Calculated properties

| crystal | space group | case | method | band gap of the bands used, in HSE06 with spin-orbit coupling [eV] |
|---|---|---|---|---|
| NaP5 | Pnma | - | r2SCAN's bands fitted to HSE06's (with spin-orbit coupling) | 2.05 |
| Sc2SeS2 | C2/m | temperature: 300, bands: hse06, carriers: holes, doping: 19 | r2SCAN's bands fitted to HSE06's (with spin-orbit coupling) | 1.51 |
| BaSn3S4 | P21/c | temperature: 900, bands: hse06, carriers: holes, doping: 19 | r2SCAN's bands fitted to HSE06's (with spin-orbit coupling) | 1.38 |
| 1T-HfSe2 | - | temperature: 600, bands: hse06, carriers: holes, doping: 19 | r2SCAN's bands fitted to HSE06's (with spin-orbit coupling) | 0.96 |
| ordered Cd0.75Zn0.25S | P-43m | - | r2SCAN's bands fitted to HSE06's (with spin-orbit coupling) | 2.35 |
| CdInSbTe | Pca21 | temperature: 600, bands: hse06, carriers: holes, doping: 19 | r2SCAN's bands fitted to HSE06's (with spin-orbit coupling) | 0.75 |
| Al2BiP | I-42d | - | r2SCAN's bands fitted to HSE06's (with spin-orbit coupling) | 1.17 |
| Bi2TeS2 | R-3m | temperature: 600, bands: hse06, carriers: electrons, doping: 19 | r2SCAN's bands fitted to HSE06's (with spin-orbit coupling) | 0.49 |
| BeGeN2 | Pna21 | - | r2SCAN's bands fitted to HSE06's (with spin-orbit coupling) | 5.03 |
| SnSi2Te6 | C2/c | - | r2SCAN's bands fitted to HSE06's (with spin-orbit coupling) | 0.99 |
| wurtzite-stannite Cu2ZnGeS4 | - | - | r2SCAN's bands fitted to HSE06's (with spin-orbit coupling) | 1.77 |
| Bi2Ge3O9 | P63/m | - | r2SCAN's bands fitted to HSE06's (with spin-orbit coupling) | 4.37 |
| Ga2SiSe | I-42d | - | r2SCAN's bands fitted to HSE06's (with spin-orbit coupling) | 1.68 |
| AgCuCdSiTe4 | I-4 | temperature: 600, bands: hse06, carriers: electrons, doping: 19 | r2SCAN's bands fitted to HSE06's (with spin-orbit coupling) | 1.25 |
| Na5InS4 | P21/m | - | r2SCAN's bands fitted to HSE06's (with spin-orbit coupling) | 3.06 |
| MgHg2S3 | Imm2 | temperature: 600, bands: hse06, carriers: electrons, doping: 19 | r2SCAN's bands fitted to HSE06's (with spin-orbit coupling) | 1.53 |